{"formula": "cubic AlBa2IO6", "sg": "Fm-3m", "xc": "r2SCAN", "magnetic moment [μB per atom]": 0.00}
{"formula": "monoclinic AlAuSi2", "sg": "Pm", "xc": "r2SCAN", "magnetic moment [μB per atom]": 0.00}
{"formula": "monoclinic BGa6", "sg": "C2/m", "xc": "r2SCAN", "formation energy [eV per atom]": 0.04}
{"formula": "monoclinic IrO4Sr", "sg": "P21/c", "xc": "r2SCAN", "density [g/cm³]": 6.48, "energy above competing phases [meV/atom]": -12, "cohesive energy [eV/atom]": 5.03}
{"formula": "Fe3CoB3", "sg": "Pnma", "xc": "r2SCAN", "formation energy [eV per atom]": -0.24}
{"formula": "Ca2Mg7Tc(CN2)10", "sg": "P-3m1", "case": "double counting: fixed, bands: r2scan, kelvin: 600", "xc": "r2SCAN+DMFT at 600 K with a fixed double counting, paramagnetic", "paramagnet's gap by DMFT [eV]": 0.0, "paramagnet's largest lasting local moment along one axis by DMFT [μB]": 0.66}
{"formula": "trigonal Mg6Mo2O9", "sg": "P-31m", "xc": "HSE06", "magnetic moment [μB per atom]": 0.00}
{"formula": "MnNiAs", "sg": "P4/nmm", "xc": "r2SCAN", "shear modulus [GPa]": 42, "Young's modulus [GPa]": 112}
{"formula": "tetragonal NNi9", "sg": "P4/mmm", "xc": "r2SCAN", "theoretical band gap [eV]": 0.00}
{"formula": "cubic K2Si8Sr3 (111) surface", "sg": "P-43m", "xc": "r2SCAN", "surface energy [J/m²]": 0.40}
{"formula": "rhombohedral ordered PaSe0.8S0.2", "sg": "R-3m", "xc": "r2SCAN", "largest atomic moment [μB]": 1.14, "magnetisation [T]": 0.01, "size of the spin polarisation at Fermi level [%]": 16}
{"formula": "calcite-type vanadium borate", "sg": "R-3c", "case": "start: HSE06", "xc": "G0W0 from HSE06", "band gap by G0W0 from HSE06 [eV]": 3.59, "least direct gap within one spin by G0W0 from HSE06 [eV]": 3.65, "splitting of the conduction edge between the spins by G0W0 from HSE06 [eV]": 1.25, "splitting of the valence edge between the spins by G0W0 from HSE06 [eV]": 2.13}
{"formula": "KLi2BaNb2As4", "sg": "P-4m2", "xc": "r2SCAN", "remark": "the magnetic order is undecided", "magnetic moment [μB per atom]": 0.22}
{"formula": "monoclinic Cr2Ni2Se5", "sg": "P21/m", "xc": "r2SCAN+rVV10", "remark": "the magnetic order is undecided", "magnetic moment [μB per atom]": 0.54}
{"formula": "monoclinic SbScSe2", "sg": "P21/m", "xc": "r2SCAN+rVV10", "density [g/cm³]": 4.60, "energy above competing phases [meV/atom]": 83, "cohesive energy [eV/atom]": 4.32}
{"formula": "Ni2Mn3O8", "sg": "P43212", "xc": "r2SCAN", "volume [Å³ per atom]": 10.3}